Simulation summary

DFT (PBE) gives KTlI2 in P4/mmm a shear modulus (VRH average) of 6.01 GPa, a Young's modulus E in the Hill approximation of 15.81 GPa, an elastic stiffness coefficient c11 of 31.30 GPa, an elastic stiffness coefficient c12 of 6.05 GPa and an elastic stiffness coefficient c13 of 5.87 GPa.
RPBE+D3+SOC predicts that a sheet of SnSSe (+2% biaxial strain in its plane) has a theoretical electronic band gap of 1.04 eV.
optB86b-vdW predicts that orthorhombic ordered W₀.₂₅Mo₀.₇₅Se₂ in Pmm2 (shear strain of +1.2% between the [100] and [010] directions) has a theoretical smallest direct gap of 1.044 eV.
r2SCAN meta-GGA gives rhombohedral TiCrC₂ in R-3m (-3.6% uniaxial deformation along [0001]) a density of states within about 0.2 eV of the Fermi energy of 0.536 states/eV per atom, an average vF of 2.864 10⁵ m/s, an E_strain of 19.84 meV atom⁻¹ and a stress along the uniaxial loading direction (positive for tension) of -18.84 GPa.
DFT (PBE) predicts that orthorhombic ordered Mg₀.₅Hg₀.₅F₂ in Cmmm (+1.6% equibiaxial strain in (100)) (remark: without LO-TO splitting) has a top zone-centre optical mode of 444 cm⁻¹.
TPSS gives orthorhombic CsGaOSe in Pmm2 a density of states within about 0.2 eV of the Fermi energy of 0.170 states/eV per atom and an average vF of 3.325 10⁵ m/s.
DFT (PBE) predicts that Ir2Pd2GeSi in P3m1 (+1% biaxial strain in the (10-10) plane) has a c-axis length of 6.263 Å, a density of 12.61 g/cm3, a mean nearest-neighbor separation of 2.470 Å, a minimum first-shell coordination distance d_min of Ge of 2.458 Å, a longest Ge bond length in the first coordination shell of 2.574 Å and a strain component in the direction normal to (10-10) of -1.192 %.
PET-OMAD-S+D3(BJ) (machine-learned potential) gives In2BN3 in Cmc21 a shear modulus (VRH average) of 94.80 GPa, a Young's modulus E in the Hill approximation of 244.5 GPa, a Poisson's ratio (Voigt–Reuss–Hill average) of 0.290, a longitudinal wave speed cL in a polycrystal of 6.754 km s⁻¹, an aggregate shear-wave velocity VS of 3.676 km s⁻¹ and a θD from elastic constants of 546.6 K.
DFT (PBE) predicts that Li3Ga in Fm-3m (-1% uniaxial strain along [111]) has a lattice constant a of 6.365 Å, a density of 2.333 g/cm3, a mean nearest-neighbor separation of 2.735 Å, a minimum first-shell coordination distance d_min of Ga of 2.736 Å, a longest Ga bond length in the first coordination shell of 2.763 Å and an avg. transverse strain εT of 0.119 %.
DFT (PBE) predicts that cubic ordered Mg₀.₂₅Zn₀.₇₅S in P-43m (-0.5% equibiaxial strain in (111)) has an E_strain of 0.517 meV atom⁻¹ and a half-trace of the in-plane stress tensor (compression negative) of -0.667 GPa.
DFT (PBE) gives orthorhombic TiCoCu₂ in Pmmm (-0.75% uniaxial deformation along [100]) a density of states within about 0.2 eV of the Fermi energy of 0.606 states/eV per atom, an average vF of 3.245 10⁵ m/s, a spin polarisation in the vicinity of the Fermi level of -18.42 %, a highest spin moment of any atom of 0.632 Bohr magnetons, an E_strain of 0.314 meV atom⁻¹ and a stress along the uniaxial loading direction (positive for tension) of -1.180 GPa.
PET-OMat-S+D3(BJ) (machine-learned potential) gives TiSiC2 in P63mc a ΔHf of -0.10 eV atom⁻¹.
DFT-LDA predicts that tetragonal Mg₂SnSiN₄ in I-4 (-0.8% uniaxial deformation along [001]) has a harmonic mean of the directional hole effective masses of 1.051 m0, an E_strain of 0.233 meV atom⁻¹ and a stress along the uniaxial loading direction (positive for tension) of -0.734 GPa.
rVV10 gives trigonal PbGeSe₃ in P3m1 (+3% equibiaxial strain in (0001)) a lattice constant a of 4.122 Å, a c-axis length of 9.124 Å, a density of 6.392 g/cm3, a mean nearest-neighbor separation of 2.837 Å, a minimum first-shell coordination distance d_min of Se of 2.742 Å and a longest Se bond length in the first coordination shell of 2.912 Å.
DFT (PBEsol) gives Ba3ZrTi2O9 in P4mm a lattice constant a of 4.053 Å, a c-axis length of 12.13 Å, a density of 6.188 g/cm3, a mean nearest-neighbor separation of 2.145 Å, a minimum first-shell coordination distance d_min of O of 1.871 Å and a longest O bond length in the first coordination shell of 2.069 Å.
DFT (PBE) predicts that a two-dimensional crystal of Ge₂SiP₃ (biaxially strained in plane by +4.5%) has a mean nearest-neighbor separation of 2.369 Å, a thickness between the outermost atoms of 4.735 Å, a minimum first-shell coordination distance d_min of Ge of 2.395 Å and a longest Ge bond length in the first coordination shell of 2.549 Å.
PET-OMat-S (machine-learned potential) gives orthorhombic Mg₂Cd₂SSeTe₂ in Pmm2 an incompressibility of 40 GPa.
DFT (PBE) gives Al3As2Sb in C222 a CBM effective mass of 0.13 m0.
DFT (PBE) predicts that NdMn2Ge9 in C2/c has a ΔHf of 0.01 eV atom⁻¹.
DFT-LDA predicts that tetragonal BaCaTi₂O₆ in P4/mmm (+1.2% equibiaxial strain in (110)) has a lattice constant a of 3.888 Å, a c-axis length of 7.833 Å, a density of 5.176 g/cm3, a mean nearest-neighbor separation of 2.089 Å, a minimum first-shell coordination distance d_min of Ba of 2.722 Å and a longest Ba bond length in the first coordination shell of 2.839 Å.
PET-OMat-S (machine-learned potential) predicts that monoclinic Zr₃NiSi₄ in Pm has a mean atomic volume of 16.6 Å³/atom.
SevenNet-l3i5+D3(BJ) (machine-learned potential) gives orthorhombic ordered W₀.₇₅Mo₀.₂₅Se₂ in Pmm2 (pressure: 6 GPa) a mean atomic volume of 18.2 Å³/atom.
r2SCAN meta-GGA gives CsCl-type YAu a density of states within about 0.2 eV of the Fermi energy of 0.531 states/eV per atom and an average vF of 6.775 10⁵ m/s.
PET-MAD-S 1.6 (machine-learned potential) gives alpha-dilithium oxide (+1.2% equibiaxial strain in (110)) a lowest zone-centre optic mode frequency (negative when imaginary) of 433.4 cm⁻¹.